First-principles data

Crystal; Symmetry; Theory; Bulk modulus [GPa]
Sr32O31; P2/m; r2SCAN; 89
CaLaGe3; Cmcm, No. 63; r2SCAN; 58
Nb4CoAl7; P-3m1, No. 164; r2SCAN; 160
LaPt3Be2; Imm2, No. 44; r2SCAN; 132
CoNi3Ge4; Pm, No. 6; r2SCAN; 147
Zr2Fe2GeSi; Pmn2_1, No. 31; r2SCAN; 144
KNaTiGeO5; P4/nmm, No. 129; r2SCAN; 90
Na2MnTeO6; P-31c, No. 163; r2SCAN+rVV10; 100
Pt2ZrAl; P6_3/mmc, No. 194; PBEsol; 195
NbRh4Te; I4/mmm; r2SCAN; 65
MgCd2O3; P-3m1, No. 164; r2SCAN; 151
SrLaFeMoO6; P2_1, No. 4; r2SCAN; 169
Zn3Al6SiP4Se8; I-42m, No. 121; r2SCAN; 59
(CH4)2(S6); P-3, No. 147; r2SCAN+rVV10; 8
Co4Ru2OsGa5; P4/mmm, No. 123; r2SCAN; 214
Y2Pd8Si3As2; Cmce; r2SCAN; 138
ZnNiB2O5; P-1; PBEsol; 143
Y2ScPd3; Cmcm; r2SCAN; 94
NaTa4Sb2; I4/mmm, No. 139; r2SCAN+rVV10; 87
MnTiO4; P2_1/c, No. 14; r2SCAN+U; 235
RbNbTe2; P63/mmc; r2SCAN+rVV10; 49
Sc3RuC4; Immm; PBEsol; 197
La3Pd2; C2/m, No. 12; r2SCAN; 47
NaMg3Pt2Ga2; P3m1; r2SCAN; 65
Ni8GaSi15; F-43m; r2SCAN; 163
Mg3Co3(AsO4)4; P2_1/c, No. 14; r2SCAN+U; 69
Fe-microcline (KFeSi3O8); -; r2SCAN+U; 56
silver ditungstate; Fd-3m, No. 227; r2SCAN+U; 185
GdAg8CuHg14Ga8S32; P1, No. 1; r2SCAN; 60
La2InGe2; P4/mbm, No. 127; r2SCAN+rVV10; 63
InAlSeS; C2/c, No. 15; r2SCAN; 18
Ca3P2; Ia-3; r2SCAN; 43